Calculated properties

| compound | symmetry | case | functional | remark | result |
|---|---|---|---|---|---|
| excess Sr atom dissolved in OSG (SiCOH) with 1 methyl : 3 Si | - | charge state +2, averaged over cells | r²SCAN | the glass is a bond-switching model | Bader atomic charge of Sr at the migration starting point 1.71 e; total magnetic moment in the initial state of migration 0.0 Bohr magnetons; closest-atom distance from Sr at the starting site for migration 2.55 Å; strain energy of the amorphous host at the initial state of the hop 1.33 eV |
| added Sr atom in a-HfO2 | - | charge state +2, averaged over cells | r²SCAN | a learned potential made the glass | Bader atomic charge of Sr at the migration starting point 1.60 e; total magnetic moment in the initial state of migration 0.0 Bohr magnetons; closest-atom distance from Sr at the starting site for migration 2.39 Å; strain energy of the amorphous host at the initial state of the hop 1.93 eV |
| rhombohedral LAO | R-3c, no. 167 | Sr_La–Si_Al center, charge 0, atom: Sr with 12 O at 2.58 to 2.86 Å and 2 Al at 3.26 Å, part of the defect | r²SCAN | - | Sr Bader charge q (ground state) 1.61 e |